First-principles data

When Al on Ga's site next to Cd on Ga's site in wurtzite GaN [P63mc] (charge 0, spin 1/2, about Cs symmetry, nucleus: Ga with 4 N at 1.92 to 1.96 Å, 5.16 Å from the atom with the most spin, mean of 2 alike) is calculated with hybrid DFT (HSE06) (remark: the isotropic part lacks core polarization), the ⁶⁹Ga isotropic hyperfine coupling is -12.7 MHz and the ⁶⁹Ga anisotropic hyperfine parameter b (A∥ = a + 2b) is 2.16 MHz.